Simulation summary

Ba2TiSnO6 [P4mm]; DFT (LDA); calculated band gap E$_{g}$ 2.81 eV
ordered Sn$_{0.5}$Ge$_{0.5}$O$_{2}$ [P2$_{1}$/c]; HSE03; calculated band gap E$_{g}$ 2.63 eV
In$_{3}$GaSe$_{2}$S$_{2}$ [P3m1]; revTPSS; calculated band gap E$_{g}$ 0.61 eV
B3 aluminum phosphide (110), thickness t = 9.7 Å; DFT-HSE06; calculated band gap E$_{g}$ 1.67 eV; vs lab value: bulk AlP (F-43m): band gap = 2.4 eV (300 K)
BiCuSeO (100) [P4/nmm], thickness t = 7.9 Å; DFT-PBEsol; calculated band gap E$_{g}$ 0.46 eV; vs lab value: bulk BiCuSeO (ZrSiCuAs type, P4/nmm): band gap = 0.8 eV (approximate)
corundum-type gallium(III) oxide (0001), thickness t = 4.5 Å; rVV10; calculated band gap E$_{g}$ 2.24 eV; vs lab value: bulk Ga2O3 (α, corundum, R-3c): band gap = 5.1 eV
Bi$_{2}$Se$_{2}$S [Pnma]; DFT-PBEsol; calculated band gap E$_{g}$ 1.10 eV
Ba$_{2}$Fe$_{4}$P$_{3}$Br$_{3}$ [Amm2]; DFT-PBEsol; calculated band gap E$_{g}$ 0.00 eV